When the TaN(10-10) (P-6m2)/Nb5B6(010) interface, fit 2 is calculated with r²SCAN+rVV10, the work of separation is 3.71 J/m², the shortest distance across is 2.04 Å and the contact potential is 1.45 eV.
When the LaCrO3(100)/SrSnO3(001) interface is calculated with r²SCAN+rVV10, the work of separation is 3.29 J/m², the shortest distance across is 1.99 Å and the interface dipole is -0.153 eV.
We ran r²SCAN+rVV10 on the SnS2(0001)/PbS(111) interface and found that its work of separation is 0.221 J/m², its shortest distance across is 3.20 Å and its interface dipole is 1.09 eV.
We ran r²SCAN+rVV10 with HSE06 band edges on monoclinic Ga2O3(100) with a Ga4GeO8(001) overlayer and found that its valence offset (film less substrate) is -0.258 eV and its conduction offset (film less substrate) is -0.178 eV.